DFT results

Task: estimate the r²SCAN+rVV10 result for the band of the Si-O stretch of OH bonded to Hf and Si (one mode per cell) at the reacting site after the step O-H* + Hf(NEtMe)4 → O-Hf(NEtMe)3* + HNEtMe on SiO₂(101) (α-cristobalite, 4.9 single silanols/nm²) (in-plane cell area of 1.6 nm²) (remark: such values missed their lab check in r2SCAN+rVV10; the product may have lower forms).
Answer: ν̃_harm 876 cm^-1 and harmonic wavenumber with deuterium substituted for hydrogen 874 cm^-1